Calculated properties

Al(CH3CH(CH2)CH3)3F adsorbed on Al/Ru-terminated RuAl(110)
functional: optB88-vdW//rev-vdW-DF2
remark: the same calculation in rev-vdW-DF2 missed its lab check
formation energy (against Al(s), CH4(g), HF(g) and H2(g)): 3.98 eV

Ru(0001), with a full layer of H in fcc hollows, O atom (in a molecule with no bond to the surface; bonded to C and Hf; O-C 1.39 Å, O-Hf 1.93 Å; one of 3 alike) of intact adsorbed Hf(OMe)4, coverage 0.99 per nm²
functional: RPBE ΔSCF on r2SCAN+rVV10 geometries
remark: its lab check passed, but had no case like this; the hole is probably overscreened in this small cell
core-level O 1s binding energy (from the Fermi level, calibrated to one measured line): 531.03 eV

bare Ir(111), band of the antisymmetric C-H stretch of CH2 bonded to C and Zn (mixed with the antisymmetric C-H stretch of CH3 bonded to C; one mode per cell) at the reacting site after the step ZnEt2 → ZnEt* + Et*, 1.0 nm² cell
functional: PBEsol
remark: such values missed their lab check in r2SCAN+rVV10; the product may have lower forms
harmonic wavenumber: 3023 cm-1

amorphous La$_{2}$O$_{3}$/amorphous HfO$_{2}$ heterostructure, O atom (bonded to 3 La at 2.26 to 2.37 Å; 3.8 Å from the defect's centre; 6.2 Å into the amorphous La2O3 from the interface) at an O vacancy (charge +1; spin moment 1 μB; 3.5 Å into the amorphous La2O3 from the interface) in a stack
functional: HSE06 ΔSCF
remark: atoms' shifts narrowly missed their lab check; one small model of the interface; the mean of any spin-split line
core-level O 1s binding-energy shift (relative to the mean line inside the amorphous La2O3 without the defect): -0.17 eV

Ge(100)-(2×1):Br with one Br per dimer atom, etch step (*Ge)2(*GeBr)GeBr + MeOH(g) → (*Ge)2(*GeBr)Ge(OCH3) + HBr(g) (MeOH replacing Br), simulation box with 1.28 nm² in-plane area
functional: r2SCAN+rVV10
remark: this method missed its lab check on barriers; the saddle may be that of another motion
activation barrier (from the adsorbed state): 1.00 eV
transition-state energy (relative to the separated reactants): 0.76 eV
reverse barrier (from the adsorbed products): 0.38 eV
overall barrier (largest rise from any state to a later one, desorption included): 1.00 eV

nitrogen on the oxygen site near the Al$_{2}$O$_{3}$/Al$_{0.25}$Ga$_{0.75}$N(0001) interface, z = 0.7 Å into the a-Al$_{2}$O$_{3}$ from interface 1, Al$_{0.25}$Ga$_{0.75}$N Ga face (0001) against amorphous Al$_{2}$O$_{3}$, coordinated by 2 Al and 1 Ga
functional: HSE06
remark: one site in one model; the glass itself may hold the carrier; this method missed its lab check
transition level above valence band of Al0.25Ga0.75N (+2/+1): 0.58 eV
transition level below conduction band of Al0.25Ga0.75N (+2/+1): 3.13 eV
transition level above valence band of amorphous Al2O3 (+2/+1): 0.87 eV
transition level below conduction band of amorphous Al2O3 (+2/+1): 4.57 eV

gas-phase dissociative ionization e⁻ + SiCl2(NMe2)2 → SiCl2(NMe2)⁺ + NMe2 + 2 e⁻
functional: CCSD(T)//ωB97X-D3(BJ)
remark: not checked against measurements
thermochemical threshold energy at 0 K: 10.87 eV

cleavage of the Si–O bond by H$_{3}$PO$_{4}$ in water for the SiF$_{3}$-OGe(OH)$_{3}$ cluster model of oxidized SiGe, 3 added explicit waters, c(etchant) = 1 mol/L, along the associative path
functional: LC-ωPBE-D3(BJ)/SMD//B3LYP-D4
remark: this method missed its lab check
Gibbs energy of the first transition state relative to the separated reactants (Si-O forms, 25 °C): 15.7 kJ/mol
Gibbs energy of the first intermediate relative to the separated reactants (adduct, 25 °C): -6.6 kJ/mol

gallium phosphide, Si$_\text{Ga}$–N$_\text{P}$ complex, charge 0, spin 1/2, about Cs symmetry, nucleus: Ga with 4 P at 2.35 to 2.42 Å, 4.08 Å from the atom with the most spin
functional: DD-PBE0 on HSE06 geometries
remark: probably depends on the cell's size
net spin on the atom (in its Voronoi cell): 0.013 electrons

amorphous indium-zinc oxide (1:1 In:Zn), O atom (neighbours Zn at 1.95 Å (which has 4 O), Zn at 1.98 Å (4 O), In at 2.17 Å (5 O), In at 2.21 Å (6 O)), pristine, quenched model 7, 1 eV broadening, energies calibrated against the measured ZnO peak
functional: LAK with a full core hole on r2SCAN geometries
remark: not checked against measurements; a learned potential made the glass
peak cross-section of the O K-edge absorption (1st of 2 peaks): 0.90 Mb
peak cross-section of the O K-edge absorption (2nd of 2 peaks): 0.98 Mb

tantalum carbide [#225], Sc diffusion by exchange with a vacancy, substitutional on the Ta site, paired with V_Ta
functional: optB86b-vdW on r2SCAN geometries
remark: not checked against measurements; a saddle isn't fully relaxed; activation energies built on it missed their lab check
migration barrier (in all three dimensions): 5.69 eV
top of the highest hop in which the guest moves (above the lowest guest-vacancy pair): 4.80 eV

wurtzite GaN with Ca on 25% of the cation sites and Nb on 12.5% of the cation sites, stress-free, one quasi-random Ga30Ca12Nb6N48 cell
functional: r2SCAN
remark: not checked against measurements
longitudinal sound speed along c at open circuit: 5.43 km/s

tungsten mononitride [#221], Cr interstitial migration
functional: RPBE on r2SCAN geometries
magnetic moment of Cr (at the transition state): 1.68 μB

unsupported (111) nanosheet comprising 6 cationic layers of m-Hf$_{0.5}$Zr$_{0.5}$O$_{2}$ (P21/c), plane-by-plane Hf–Zr alternation, no passivation, Sr_Hf ×1 and V_O ×1 per 49 Å², dopants in the outermost cation plane
functional: one-shot HSE06 on r2SCAN+rVV10 orbitals and geometries
remark: the same calculation in r2SCAN+rVV10 missed its lab check
segregation energy from the film's middle (negative if favorable): -2.111 eV per Sr

HfO2 [Pca21], Mg on Hf's site next to Si on Hf's site, charge -1, spin 1/2, about C1 symmetry, nucleus: Hf with 7 O at 2.03 to 2.44 Å, 2.44 Å from the atom with the most spin
functional: HSE06
remark: this charge is never the stable one; the electron may be partly the host's own; the isotropic part lacks core polarization
isotropic ¹⁷⁷Hf hyperfine coupling a: -5.16 MHz
axial ¹⁷⁷Hf hyperfine coupling b (A∥ = a + 2b): -0.13 MHz

Pt(111)/w-AlN(0001)/Pt(111) capacitor in short circuit, 8 cation planes thick, fcc Pt strained to fit the film, abrupt single-domain model, with 1 N added for each outermost cation at its top interface, polarized away from the top interface, at the interface that the polarization points away from
functional: r2SCAN+rVV10
remark: not checked against measurements; an electrode reconstructed
areal density of N-N bonds: 8.0 per nm²
shortest length of N-N bonds: 1.12 Å
mean length of N-N bonds: 1.19 Å

GeSe in non-crystalline form, reaction Ge-Ge + HCl → Ge-Cl + H-Ge of one molecule with one Ge-Ge bond, at one 2.6 Å bond picked for a low transition state, with the attacked Ge bonded to 3 Se and 1 Ge, and the leaving Ge to 2 Se and 1 Ge at angles of 92° and 93° to the bond, at the transition state
functional: r2SCAN+rVV10
remark: a learned potential made the glass; the highest of 2 saddles; the attacked bond doesn't fully break
imaginary wavenumber with the rest of the glass held still: 567 cm-1
distance from the attacked Ge to the leaving Ge: 2.48 Å
distance from the attacked Ge to the molecule's Cl: 3.55 Å
distance from the molecule's Cl to the transferred H: 1.80 Å
distance from the leaving Ge to the transferred H: 1.64 Å

amorphous indium-zinc oxide (1:3 In:Zn), In atom (bonded to 4 O; 2.80 Å from the defect) at interstitial H (charge -1; as a hydroxyl; nearest metals Zn at 2.3 Å, Zn at 2.4 Å, Zn at 2.4 Å, In at 2.7 Å and Zn at 2.8 Å)
functional: r2SCAN
remark: such values missed their lab check, which had only other elements; a learned potential made the glass; it may ionize in a larger cell; metals trap two of the electrons, and in HSE06 such forms are almost never as stable as charge +1; includes a lasting rearrangement of the glass; the sign means little, as η is near 1
quadrupole coupling C_Q of ¹¹⁵In: -162 MHz
field-gradient asymmetry η: 0.94

wurtzite-type Zn$_{0.67}$Mg$_{0.33}$O containing Sc at 4.17% of cation sites and charge-balancing cation vacancies at 2.08% of cation sites, unstressed, one Zn$_{29}$Mg$_{16}$Sc$_{2}$O$_{48}$ SQS, uniform polarity inversion across the flat-layer hexagonal state
functional: r2SCAN+rVV10
spontaneous polarization (half the charge switched along c): 74.5 μC/cm²
mean travel of the anions relative to the cations: 1.082 Å
effective charge of an anion over its travel: -2.02 e

interstitial Co atom in amorphous hydrogenated silicon carbonitride, a-SiCN:H, containing 21 at.% H, charge: 0, configurational average over supercells
functional: DD-PBE0 on r2SCAN geometries
remark: not checked against measurements; the glass is a bond-switching model; the guest binds to a flaw of the glass in some cells; charge or spin leaves the guest in some cells; an electronic state is unsure
barrier to migrate 10 Å from its lowest site: 2.33 eV

Ni_5 cluster on β-Si$_{3}$N$_{4}$(10$\bar{1}$0) with 4.5 NH$_{2}$ and 4.5 NH groups per nm², most stable three-dimensional or standing geometry
functional: r2SCAN+rVV10
remark: an atom lies within the surface
shortest Ni-Ni distance within the cluster: 2.26 Å
shortest distance to a surface N atom: 1.94 Å
net Bader charge on the cluster: -0.10 e
net Hirshfeld spin moment on the cluster: 3.8 μB
adhesion energy against the free cluster frozen in this shape (positive if bound): 4.34 eV

carbon vacancy close to the interface between a SiO$_{2}$ overlayer and 4H-SiC(1$\bar{1}$00), distance to interface 2: 3.8 Å, within 4H-SiC, site coordination: 4 Si
functional: HSE06
remark: one site in one model
net spin moment (charge state -2): 0.00 μB
shortest distance across the vacancy, Si-Si (charge state -2): 2.43 Å

iridium oxide [#136], boron trapped by the oxygen vacancy, B coordination: 3 O, host Ir off-site
functional: r2SCAN
Bader charge of B: 2.22 e
Bader volume of B: 1.9 Å³

reaction MoO2(acac)2* → MoO2(CH3C(O)CC(CH3)O)(acac)* + H* on Mo(110) precovered with 9.1 CO per nm², 1.75 nm² cell, acac: acetylacetonate
functional: rev-vdW-DF2
remark: this method missed its lab check on clean surfaces' barriers
activation barrier from the adsorbed reactant: 0.71 eV
energy of the transition state relative to the gas-phase reactant: -3.07 eV
energy of the transition state less that on the clean surface, both relative to the gas: 2.34 eV